First-principles data

With r2SCAN, we obtain for the neutral rhodium vacancy (VRh) (site 2 of 2) in triclinic RhBi2 (Bi-rich limit, 24-atom supercell) a defect formation energy of 0.60 eV.

With HSE06, we obtain for a neutral Sn vacancy in SnSi5 [Cmc21] (36-atom cell, Si-rich) (remark: doubtful: it includes the strain energy of another functional's geometry) a defect formation energy of 4.34 eV.

With PET-OMat-S (machine-learned potential), we obtain for the neutral iron vacancy (VFe) (site 2 of 3) in ScFe12 [Immm] (Fe-rich limit, 26-atom supercell) a defect formation energy of 1.88 eV.

With MS-PBEl, we obtain for a neutral Y vacancy in YAsTe [P4/nmm] (48-atom cell, from the pure elements) (remark: doubtful: it includes the strain energy of another functional's geometry) a defect formation energy of 5.92 eV.